[HSE06 ΔSCF on r2SCAN+rVV10 geometries] (101) surface of α-cristobalite SiO2 with a single-silanol density of 4.9 nm⁻², C atom (in C4H13N2Zr; bonded to 3 H and N; C-N 1.44 Å) of the adsorbed product of the step O-Zr(NMe2)3* → O-ZrH(NMe2)2* + MeN=CH2 (earlier: Zr(NMe2)4 binds at O-H and loses NMe2 as HNMe2), areal coverage of 0.61 per square nanometer (remark: not checked against measurements; the product may have lower forms): ΔBE(C 1s) relative to C bound to 3 H and N in Zr(NMe2)4(g) = 0.45 eV
[HSE06 ΔSCF on r2SCAN+rVV10 geometries] hydroxylated monoclinic HfO2(-111), with 2.3 terminal OH and 2.3 bridging OH per nm², C atom (bonded to H and 2 N; C-N 1.33 Å) of intact adsorbed 1,2,4-triazole, coverage 0.76 per nm² (remark: not checked against measurements): core-level C 1s binding-energy shift (relative to C bonded to H and 2 N in gaseous triazole, 1.32 and 1.34 Å from its heavy neighbours) = -0.63 eV
[RPBE ΔSCF on r2SCAN+rVV10 geometries] pristine Ru(0001), C atom (bonded to H, 2 C and Ru; one of 5 alike) of intact adsorbed (benzene)(1,3-cyclohexadiene)ruthenium, areal coverage of 0.99 per square nanometer (remark: not checked against measurements; partly dissociated, with a bond stretched by over 18%; at best metastable, as a reacted form is lower): core-level C 1s binding-energy shift (relative to C bonded to H, 2 C and Ru in gaseous Ru(C6H6)(chd), 1.43, 1.52 and 2.16 Å from its heavy neighbours, after adding the adsorbate-free surface's work function) = -0.11 eV
[HSE06 ΔSCF on r2SCAN+rVV10 geometries] bare (0001) surface of α-Al2O3, C atom (in C6H18N3Zr; bonded to 3 H and N; C-N 1.45 Å) of reacted ZrCp(NMe2)3 (split into C6H18N3Zr (on Al and O) and C5H5 (on Al)), areal coverage of 0.73 per square nanometer (remark: not checked against measurements; other products may be lower): C 1s BE shift vs. C bonded to 3 H and N in ZrCp(NMe2)3(g) = -0.76 eV
[PBEsol ΔSCF on r2SCAN+rVV10 geometries] bare Mo(110), C atom (bonded to H and 2 N, and to Mo of the surface) of intact adsorbed imidazole, coverage 0.89 per nm² (remark: not checked against measurements): core-level C 1s binding-energy shift (relative to C bonded to H and 2 N in gaseous imidazole, after adding the adsorbate-free surface's work function) = -1.89 eV
[PBEsol ΔSCF on r2SCAN+rVV10 geometries] Ir(111)-(2×2) with 0.25 ML of O in fcc sites, C atom (in C5H4N; bonded to H and 2 C; one of 3 alike) of reacted pyridine (split into C5H4N (on Ir and O) and H (on Ir)), areal coverage of 0.98 per square nanometer (remark: not checked against measurements; other products may be lower): core-level C 1s binding-energy shift (relative to C bonded to H and 2 C in gaseous pyridine, 1.39 and 1.39 Å from its heavy neighbours, after adding the adsorbate-free surface's work function) = -1.08 eV